DFT results

| compound | space group | case | theory | remark | result |
|---|---|---|---|---|---|
| GaP | F-43m | C on P's site at the intrinsic stacking fault on (111), charge -1 | r2SCAN | - | Bader charge of C (on the site nearest the fault plane) -1.46 e; distance from C to its nearest atom (on the site nearest the fault plane) 2.031 Å; Bader charge of C (far from the fault) -1.46 e; distance from C to its nearest atom (far from the fault) 2.03 Å |
| clean Ru(0001) | - | C atom (in C8H20N2Si; bonded to 3 H and C; C-C 1.53 Å; one of 3 alike) of reacted SiH2(NHtBu)2 (split into C8H21N2Si (on Ru) and H (on Ru)), θ = 0.63 nm⁻² | r2SCAN on r2SCAN+rVV10 geometries | other products may be lower; a charge-transfer final state, so the main line may lie higher | Bader charge of C (with the core hole, counting its charge) -1.12 e; adsorbate's gain of Bader electrons with the core hole (which overstates the charge transfer) 0.45 |
| hydroxylated α-Al2O3(0001), with 15.3 bridging OH per nm² | - | C atom (in a molecule with no bond to the surface; bonded to O and 2 C; one of 2 alike) of intact adsorbed acetylacetone (enol), coverage 0.73 per nm² | r2SCAN on r2SCAN+rVV10 geometries | less sure, as electrons probably drifted into a level that the hole pulls down | Bader charge of C (with the core hole, counting its charge) -0.31 e; adsorbate's gain of Bader electrons with the core hole (which overstates the charge transfer) 0.19 |
| (101)-oriented α-cristobalite SiO2 with a single-silanol surface concentration of 4.9 × 10¹⁴ cm⁻² | - | C atom (in a molecule with no bond to the surface; bonded to 3 H and C) of intact adsorbed BuOH, θ = 0.61 nm⁻² | r2SCAN on r2SCAN+rVV10 geometries | - | Bader charge of C (ground state) -0.03 e; Bader charge of C (with the core hole, counting its charge) -1.12 e; adsorbate's gain of Bader electrons with the core hole (which overstates the charge transfer) 0.04 |
| 0.5 ML O(3-fold hollow)/Mo(110)-(2×1) | - | C atom (bonded to 3 H and O; C-O 1.40 Å; one of 2 alike) of intact adsorbed Hf(OMe)4, θ = 0.89 nm⁻² | r2SCAN on r2SCAN+rVV10 geometries | the hole is probably overscreened in this small cell | Bader charge of C (with the core hole, counting its charge) -0.54 e; adsorbate's gain of Bader electrons with the core hole (which overstates the charge transfer) 0.31 |
| Si(100)-p(2×2) (clean, buckled dimers) | - | C atom (bonded to 2 H and 2 C; 3.0 Å above the adsorbate-free surface's top heavy atom) of intact adsorbed BuSH, θ = 0.85 nm⁻² | r2SCAN on r2SCAN+rVV10 geometries | - | Bader charge of C (ground state) 0.07 e; Bader charge of C (with the core hole, counting its charge) -1.05 e; adsorbate's gain of Bader electrons with the core hole (which overstates the charge transfer) 0.20 |
| bare RuAl(110) | - | C atom (in C2H6N; bonded to 3 H and N, and to Ru of the surface) of reacted Sn(NMe2)4 (split into C6H18N3Sn (on Al and Ru) and C2H6N (on Al and Ru)), coverage 1.00 per nm² | r2SCAN on r2SCAN+rVV10 geometries | other products may be lower | Bader charge of C (ground state) 0.34 e; Bader charge of C (with the core hole, counting its charge) -0.77 e; adsorbate's gain of Bader electrons with the core hole (which overstates the charge transfer) 0.60 |
| adsorbate-free CoSi2(111) cut to expose an intact Si-Co-Si sandwich layer | - | C atom (bonded to 3 H and Pt; 5.5 Å above the adsorbate-free surface's top heavy atom; one of 2 alike) of intact adsorbed Pt(MeCp)Me3, θ = 0.91 nm⁻² | r2SCAN on r2SCAN+rVV10 geometries | - | Bader charge of C (ground state) -0.10 e; range of the initial-state C 1s shifts over the like atoms (highest less lowest) 0.07 eV |
| bare GaN(10-10) | - | C atom (in C2H6N; bonded to 3 H and N; one of 2 alike) of the adsorbed product of the step SiMe3(NMe2) → SiMe3* + NMe2*, coverage 1.01 per nm² | r2SCAN on r2SCAN+rVV10 geometries | the product may have lower forms | Bader charge of C (ground state) 0.38 e; Bader charge of C (with the core hole, counting its charge) -0.76 e; adsorbate's gain of Bader electrons with the core hole (which overstates the charge transfer) 0.18 |
| (0001)-oriented hexagonal La2O3 with a hydroxylated surface carrying 10.0 OH sites per nm² | - | C atom (in C6H16HfN2; bonded to 2 H, N and C; one of 2 alike) of the adsorbed product of the step O-H* + O-Hf(NEtMe)3* → (O)2Hf(NEtMe)2* + HNEtMe (earlier: Hf(NEtMe)4 binds at O-H and loses NEtMe as HNEtMe), θ = 0.83 nm⁻² | r2SCAN on r2SCAN+rVV10 geometries | one of several forms of this termination; the surface is metastable, as it has a lower form; the product may have lower forms | Bader charge of C (ground state) 0.40 e; range of the initial-state C 1s shifts over the like atoms (highest less lowest) 0.15 eV |
| fully oxygen-covered TiN(111), with the O adatoms extending the N sublattice and a third of them carrying H | - | C atom (in CH3O3S, which has no bond to the surface; bonded to 3 H and S) of reacted MeSO3H (split into CH3O3S (with no bond to the surface) and H (on O)), θ = 1.08 nm⁻² | r2SCAN on r2SCAN+rVV10 geometries | an idealized termination; other products may be lower; the hole is probably overscreened in this small cell; a charge-transfer final state, so the main line may lie higher | Bader charge of C (with the core hole, counting its charge) -1.27 e; adsorbate's gain of Bader electrons with the core hole (which overstates the charge transfer) 0.51 |
| bare W(110) | - | C atom (bonded to H and 2 C, and to 2 W of the surface; one of 2 alike) of intact adsorbed (2,4-dimethylpentadienyl)(ethylcyclopentadienyl)ruthenium, coverage 0.88 per nm² | r2SCAN on r2SCAN+rVV10 geometries | partly dissociated, with a bond stretched by over 18% | Bader charge of C (ground state) -0.37 e; Bader charge of C (with the core hole, counting its charge) -1.21 e; adsorbate's gain of Bader electrons with the core hole (which overstates the charge transfer) 0.82 |
| clean NiSi(010) slab (Miller indices referred to the Pnma cell with b shortest) | - | C atom (in C2H3O; bonded to 3 H and C) of reacted acetic acid (split into C2H3O (on Ni and Si) and OH (on Si)), θ = 0.89 nm⁻² | r2SCAN on r2SCAN+rVV10 geometries | the thin slab distorts; the surface is metastable, as it has a lower form; other products may be lower | Bader charge of C (ground state) -0.04 e; Bader charge of C (with the core hole, counting its charge) -1.10 e; adsorbate's gain of Bader electrons with the core hole (which overstates the charge transfer) 0.59 |
| bare monoclinic-phase HfO2 (-111) substrate | - | C atom (in C9H24HfN3; bonded to 2 H, N and C; one of 3 alike) of the adsorbed product of the step Hf(NEtMe)4 → Hf(NEtMe)3* + NEtMe*, θ = 0.76 nm⁻² | r2SCAN on r2SCAN+rVV10 geometries | the product may have lower forms | Bader charge of C (ground state) 0.41 e; Bader charge of C (with the core hole, counting its charge) -0.74 e; adsorbate's gain of Bader electrons with the core hole (which overstates the charge transfer) 0.21; range of the initial-state C 1s shifts over the like atoms (highest less lowest) 0.25 eV |
| clean Rh(111) | - | C atom (in C5H5; bonded to H and 2 C, and to Rh of the surface; one of 5 alike) of reacted MgCp2 (split into C5H5Mg (on Rh) and C5H5 (on Rh)), θ = 1.01 nm⁻² | r2SCAN on r2SCAN+rVV10 geometries | other products may be lower | Bader charge of C (ground state) -0.11 e; Bader charge of C (with the core hole, counting its charge) -1.17 e; adsorbate's gain of Bader electrons with the core hole (which overstates the charge transfer) 0.84; range of the initial-state C 1s shifts over the like atoms (highest less lowest) 0.35 eV |
| clean Ir(111) | - | C atom (bonded to 3 H and Al, and to Ir of the surface) of intact adsorbed AlMe2Cl, θ = 0.98 nm⁻² | r2SCAN on r2SCAN+rVV10 geometries | partly dissociated, with a bond stretched by over 18% | Bader charge of C (ground state) -0.38 e; Bader charge of C (with the core hole, counting its charge) -1.22 e; adsorbate's gain of Bader electrons with the core hole (which overstates the charge transfer) 0.68 |
| gaseous tetraisopropoxotitanium (Ti(OiPr)4) | - | C atom (bonded to H, O and 2 C; one of 4 alike), gas phase, single molecule | r2SCAN on r2SCAN+rVV10 geometries | - | Bader charge of C (ground state) 0.60 e; Bader charge of C (with the core hole, counting its charge) -0.51 e; range of the initial-state C 1s shifts over the like atoms (highest less lowest) 0.30 eV |
| gaseous bis(1-dimethylamino-2-methyl-2-propoxo)germanium (Ge(dmamp)2) | - | C atom (bonded to 3 H and C; the lower in binding energy of 2 such; one of 2 alike), gas phase, single molecule | r2SCAN on r2SCAN+rVV10 geometries | - | Bader charge of C (ground state) -0.05 e; Bader charge of C (with the core hole, counting its charge) -1.11 e; range of the initial-state C 1s shifts over the like atoms (highest less lowest) 0.05 eV |
| 4H-silicon carbide | P63mc, hexagonal | C(Si)-O(C), 4H phase, q = +2, Si and C lattice sites with 4 Si–C distances of 1.88–1.89 Å and 4 C–Si distances of 1.88–1.90 Å, respectively | r2SCAN | - | Bader charge of C (mean over 2 atoms 4.0 Å from the defect's centre) -2.73 e |
| (0001) surface of β-Si3N4 with NH2 and NH coverages of 6.0 and 6.0 nm⁻² | - | C atom (in C8H10O2Ru; bonded to 2 H, C and Ru; one of 2 alike) of the adsorbed product of the step Ru(dmbd)(CO)3 → Ru(dmbd)(CO)2* + CO (dmbd = 2,3-dimethylbutadiene), θ = 0.67 nm⁻² | r2SCAN on r2SCAN+rVV10 geometries | the product may have lower forms | Bader charge of C (ground state) -0.12 e; Bader charge of C (with the core hole, counting its charge) -1.18 e; adsorbate's gain of Bader electrons with the core hole (which overstates the charge transfer) 0.11; range of the initial-state C 1s shifts over the like atoms (highest less lowest) 0.15 eV |
| clean Cu(111) | - | C atom (bonded to 3 H and P; one of 3 alike) of intact adsorbed PMe3, θ = 1.14 nm⁻² | r2SCAN on r2SCAN+rVV10 geometries | - | Bader charge of C (ground state) -0.65 e |
| clean NiAl(110) | - | C atom (in a molecule with no bond to the surface; bonded to 3 C and Ru; one of 2 alike) of intact adsorbed Ru(EtCp)2, θ = 1.08 nm⁻² | r2SCAN on r2SCAN+rVV10 geometries | - | Bader charge of C (ground state) -0.08 e |
| cubic gallium arsenide | F-43m, cubic | C replacing Ga at the coherent twin interface with (111) twin plane, rotational twin, charge state +1 | r2SCAN (VASP) | - | Bader charge of C (on the site nearest the fault plane) -0.8 e; shortest C-As distance (on the site nearest the fault plane) 2.112 Å; displacement of C off its site (on the site nearest the fault plane) 0.02 Å; Bader charge of C (far from the fault) -0.8 e; shortest C-As distance (far from the fault) 2.112 Å; displacement of C off its site (far from the fault) 0.00 Å |
| molybdenite (molybdenum disulfide) | P63/mmc, hexagonal | C(S) center, 2H polytype, at the measured lattice, charge 0, atom: C with 3 Mo at 2.01 to 2.02 Å and 1 S at 2.54 Å, part of the defect | r2SCAN | - | Bader charge of C (ground state) -0.85 e |